{"compound": "tin-doped α-Ga2O3, R-3c, with Sn substituting for 1.56% of the Ga atoms (6.5×10²⁰ /cm³)", "system": "periodic array of neutral dopants, at the undoped r2SCAN lattice, no spin-orbit coupling", "method": "TASK on r2SCAN geometries", "remark": "the same calculation in HSE06 missed its lab check", "rigid-band electron optical effective mass of the undoped host at equal carrier density [m_e]": 0.388, "unscreened free-carrier plasma energy from rigid filling of the undoped host's conduction bands to the same electron concentration [eV]": 1.52}
{"compound": "adsorbate-free rutile-type SnO2(110)", "system": "ordered monolayer of the thiol C7H8S (R-SH → RS* + H*, R = benzyl, H* on a surface anion), 4.66 molecules per nm², 2 per cell", "method": "optB88-vdW on rev-vdW-DF2 geometries", "remark": "this kind of calculation missed its lab check; sensitive to the slab's thickness; such changes were mostly too negative; may be far off, as the layer closes the slab's gap", "work function shift ΔΦ on coating (vacuum-level step, excluding band bending) [eV]": -2.75}
{"compound": "ZrSSe (S-Zr-Se from the bottom) on PtSe2 bilayer as its top layer slides from the AbC AcB into the AbC BaC stacking", "system": "sites lettered from the bottom, anions in capitals, strained to a common lattice", "method": "HSE06-D3(BJ) on r2SCAN+rVV10 geometries", "remark": "not checked against measurements", "shift in the vacuum electrostatic potential step, Δ(V_above − V_below) [mV]": -79.2, "magnitude of ΔP_2D/2 on switching (out-of-plane dipole per unit area) [pC/m]": 0.351}
{"compound": "surface reaction N2H4(ads) → 2 NH2(ads) on Rh(111) with PF3 preadsorbed at a coverage of 3.0 nm⁻²", "system": "1.01 nm² cell", "method": "optB88-vdW//rev-vdW-DF2", "remark": "the same calculation in rev-vdW-DF2 missed its lab check on clean surfaces' barriers; any barrier to entering the layer is left out", "Ea,app (from the gas-phase reactant) [eV]": -1.35}
{"compound": "clean AlSb(110)", "system": "neutral Ge atom on Al's site, 1.61 nm² cell", "method": "r2SCAN+rVV10", "avg. Ge-host bond length (top atomic layer) [angstrom]": 2.66, "d_mean of the Ge–host bonds, Ge in the 2nd atomic layer [angstrom]": 2.71, "mean Ge–host bond length with Ge two atomic layers below the topmost layer [angstrom]": 2.70, "average Ge bond length to host neighbours, 4th atomic layer [angstrom]": 2.73, "average bond length between a Ge atom in the sixth atomic layer and its host neighbors [angstrom]": 2.74}
{"compound": "elementary step *CH2CHCH → *CHCHCH + *H on the Si/Ti-terminated (131) facet of TiSi2 (C54 structure, a < b < c)", "method": "harmonic transition-state theory on rev-vdW-DF2", "remark": "this method missed its lab check on barriers", "log10(k1/s⁻¹), forward step, T = 200 °C": 6.5, "log10(k1/s⁻¹), forward step, T = 300 °C": 7.5, "log10(k1/s⁻¹), forward step, T = 400 °C": 8.3, "lg(k_rev/s⁻¹) at 300 °C, site-normalised, unit coverages": 8.0}
{"compound": "anation of aqueous [GaBr(H2O)5]²⁺ by Br⁻ yielding [GaBr2(H2O)4]⁺ + H2O", "method": "PBE0-D3(BJ)/SMD//B3LYP-D4 with 12 explicit outer waters", "remark": "the same calculation in ωB97M-V/SMD missed its lab check; the method's mean absolute error on like measurements is 3.3 log units", "log K for binding at 25 °C": -3.8}
{"compound": "fluorinated (-111)-oriented surface of monoclinic-phase HfO2 with fluorine at 18.3 atoms per square nanometre", "system": "recoil ejection of F from the surface, kick 25° from the outward normal at a random open azimuth to the F atom, which has 1 F-Hf bond to the surface and is outermost, 1.31 nm² cell at 0 K", "method": "PBEsol on r2SCAN geometries", "remark": "not checked against measurements", "rigid dissociation energy for loss of neutral F (no atoms relaxed) [eV]": 7.45}
{"compound": "single Si atom adsorbed on clean NiAl(110)", "method": "transition-state theory on rev-vdW-DF2 with r2SCAN+rVV10's prefactor", "remark": "the same calculation in r2SCAN+rVV10 missed its lab check on barriers", "surface-diffusion hop rate per path, lowest-barrier direction, 25 °C [s⁻¹]": 93000, "surface-diffusion hop rate per path, lowest-barrier direction, 100 °C [s⁻¹]": 3.6e+06, "surface-diffusion hop rate per path, lowest-barrier direction, 250 °C [s⁻¹]": 2.3e+08, "surface-diffusion hop rate per path, lowest-barrier direction, 400 °C [s⁻¹]": 2.3e+09}
{"compound": "Ir(111) with fcc-site O at one-quarter-monolayer coverage in a (2×2) arrangement", "system": "gain peak (mostly the umbrella of CH3 bonded to Pt; the higher in wavenumber of 2 such) in the infrared difference spectrum (after less before, reacting groups only, field normal to the surface, 20 cm-1 line width) of the step Pt(MeCp)Me3 → C9H15Pt* + H* (Pt(MeCp)Me3 dissociates at a C-H bond of the ring's methyl), 1.0 nm² cell", "method": "r2SCAN+rVV10", "remark": "such values missed their lab check in r2SCAN+rVV10; the product may have lower forms", "wave number (harmonic) [cm⁻¹]": 1278}
{"compound": "Au(C2H3O2)(H2O)(aq) + C2H3O2⁻ = Au(C2H3O2)2⁻ + H2O", "system": "ligand, in any protonation state: acetate", "method": "DLPNO-CCSD(T)/CBS//B3LYP-D4 plus ωB97M-V/SMD solvation with no outer waters", "remark": "the same calculation in ωB97M-V/SMD missed its lab check; the method's mean absolute error on like measurements is 9.5 log units", "log K for binding at 25 °C": 8.0}
{"compound": "Me-amd → CH3NC(CH3)NCH2 + H step on Cu(111), with all species adsorbed", "system": "Me-amd: N,N'-dimethylacetamidinate", "method": "harmonic transition-state theory on rev-vdW-DF2", "remark": "this method missed its lab check on barriers", "log10(k1/s⁻¹), forward step, T = 200 °C": 1.4, "log10(k1/s⁻¹), forward step, T = 300 °C": 3.4, "log10(k1/s⁻¹), forward step, T = 400 °C": 4.8, "lg(k_rev/s⁻¹) at 300 °C, site-normalised, unit coverages": 8.0}
{"compound": "Hf0.5Zr0.5O2:Ce (Pca2₁, Ce on 12.5% of cation sites)", "system": "(111) film at -2% biaxial strain, one quasi-random Hf14Zr14Ce4O64 cell, uniform polarization reversal through the tetragonal structure", "method": "r2SCAN+rVV10", "remark": "not checked against measurements", "polarisation switching barrier [meV per formula unit]": 40.6, "end-point energy difference of the switching path (final minus initial) at fixed dopant arrangement [meV per formula unit]": 12.2, "Ps = ΔP/2 along the c axis [μC cm⁻²]": 52.0, "spontaneous polarization Ps perpendicular to the film plane [μC cm⁻²]": 31.0}
{"compound": "the reaction Ru(CH2CHCHCH2)(PhEt)* → Ru(CH2CHCHCH)(PhEt)* + H* on Ru(0001) precovered with 7.5 H per nm²", "system": "1.59 nm² cell, PhEt: ethylbenzene", "method": "rev-vdW-DF2", "remark": "the barrier may be far too high, as the path may not begin at the reactant's lowest pose", "E_ZPE(TS) − E_ZPE(IS) [eV]": -0.12}
{"compound": "germanium", "system": "O–N defect pair (O_i–N_Ge), net spin 1 μB at charge 0 and 0 μB at charge -1", "method": "HSE06", "remark": "such values missed their lab check", "ħΩ (charge 0, 0/-1 configuration coordinate) [meV]": 15, "relaxation energy in charge state -1, from the equilibrium geometry of charge state 0 [eV]": 0.31, "SHR in charge state -1, from the geometry of charge state 0": 22, "ħΩ (charge -1, 0/-1 configuration coordinate) [meV]": 14}
{"compound": "beta-Si3N4", "space_group": "P63/m", "system": "Ge on Si's site next to a vacancy of N, charge +3, on the N site with 3 Si at 1.73 Å", "method": "r2SCAN", "remark": "such values missed their lab check; the frozen core may make Si's shifts 10 to 20% too large", "initial-state chemical shift of the Si 2p binding energy with respect to the defect-free host, averaged over 2 atoms located 3.2 Å from the center of the defect [eV]": 2.21, "initial-state chemical shift of the Si 2p binding energy with respect to the defect-free host, averaged over 2 atoms located 3.5 Å from the center of the defect [eV]": 1.37}
{"compound": "F-43m ZnSe host with chlorine incorporated at 1.56% of the selenium lattice positions (3.4×10²⁰ cm⁻³)", "system": "periodic array of neutral dopants, at the undoped r2SCAN lattice, no spin-orbit coupling", "method": "r2SCAN", "remark": "not checked against measurements", "Fermi level position above the CBM (pristine host, same electron density, compensating jellium) [eV]": 0.878}
{"compound": "hydroxylated MgO(111) (13.1 bridging OH/nm²)", "system": "surface O atom (bonded to H and 3 Mg, and to C of the adsorbate; donating an H bond to O; 0.3 Å above the adsorbate-free surface's top heavy atom) beside intact adsorbed CF2, coverage 1.09 per nm²", "method": "r2SCAN on r2SCAN+rVV10 geometries", "remark": "at best metastable, as a reacted form is lower", "initial-state Bader charge of O (no core hole) [e]": -1.33, "final-state Bader charge of O, including the core-hole charge [e]": -0.84}
{"compound": "reaction Hf(N(CH3)2)Cp(NH)* → Hf(HN(CH3)2)CpN* on Hf/N-terminated HfN(100)", "method": "harmonic transition-state theory on rev-vdW-DF2", "remark": "this method missed its lab check on barriers", "log10(k1/s⁻¹), forward step, T = 200 °C": -15.0, "log10(k1/s⁻¹), forward step, T = 300 °C": -10.0, "log10(k1/s⁻¹), forward step, T = 400 °C": -6.4, "log10(k_−1/s⁻¹), reverse step, T = 300 °C": 8.3}
{"compound": "a-SiO2 bearing 4.1 Si–CH3 groups per nm²", "system": "one impact of a neutral 50 eV Ar atom, incident along the normal, on a line that passes 0.98 Å from H 1.2 Å above the top and 1.54 Å from H 1.4 Å above the top, slab at 0 K, at the moment of the greatest force on the projectile", "method": "r2SCAN molecular dynamics", "remark": "the slab is thin for this impact; one trajectory, not a mean; a learned potential made the glass", "signed depth of the projectile from the uppermost host atom (positive downward) [angstrom]": 0.39}
{"compound": "a-InGaO (In:Ga = 1:1)", "system": "O atom (neighbours Ga at 1.90 Å (which has 4 O), Ga at 1.93 Å (4 O), Ga at 1.98 Å (5 O); 2.38 Å from the defect) at an O vacancy (charge 0; the missing O was bonded to 3 Ga; nearest metals Ga at 1.5 Å, Ga at 1.6 Å, Ga at 2.4 Å, In at 3.4 Å and Ga at 3.4 Å), 1 eV broadening, energy scale calibrated to ZnO's measured peak", "method": "LAK with a full core hole on r2SCAN geometries", "remark": "such values missed their lab check; a learned potential made the glass", "oxygen K-edge photoabsorption onset (defined by σ reaching 0.25 Mb) [eV]": 532.53, "O K-edge absorption centroid position in the 528–548 eV window [eV]": 538.39, "X-ray energy at which the O K-edge absorption has its only peak [eV]": 535.7}
{"compound": "h-BN", "space_group": "P63/mmc", "system": "interstitial Cu", "method": "r2SCAN+rVV10", "d_min(Cu–B), q = -1 [angstrom]": 2.14}
{"compound": "IrF6 on Si-terminated IrSi(011) (cell axes b < a < c) pre-covered with 5.1 F/nm²", "system": "1.57 nm² cell", "method": "rev-vdW-DF2", "remark": "this method missed its lab check on clean surfaces; an adsorbed state may be short-lived; it may split as it lands", "change in adsorbate binding energy from the clean surface (positive = weakened, negative = strengthened) [eV]": 3.06}
{"compound": "La on Si's site near the interface of nitrided SiO2 on the polar faces of 4H-SiC", "system": "2.9 Å into the 4H-SiC from interface 1, the Si face, (0001), of 4H-SiC against nitrided SiO2", "method": "HISS", "remark": "one site in one model; shallow levels aren't counted", "favored charge state with the Fermi energy at the 4H-SiC VBM [e]": 2, "most stable charge state when EF lies at the CBM of 4H-SiC [e]": -1}